r2SCAN run on ScIr₃Si₇ (space group R3̄c) finished: CIE 1976 lightness = 74, CIE a* = -2, CIE 1976 b* coordinate = 0.00, CIELAB chroma = 2
r2SCAN+rVV10 run on AgNI (space group P21/c) finished: Vzz(Ag) = 6.57 ×10²¹ V/m², Ag quadrupolar asymmetry parameter ηQ = 0.91, Vzz(N) = -11.4 ×10²¹ V/m², N quadrupolar asymmetry parameter ηQ = 0.01, magnitude of CQ(N) = 5.66 MHz, highest nuclear quadrupole resonance frequency of nitrogen = 4.25 MHz